1. Fe2Co4Pd3Pt3 (space group Cm): EAM (force field) volume 13.1 Å³ per atom
2. Pt5Ni7(0 0 1) (space group C2/m), film thickness 11.0 Å: DFT-HSE06 (remark: doubtful: the cells may be in different spin or electronic states, so their differences needn't come from the stated change) work function 4.84 eV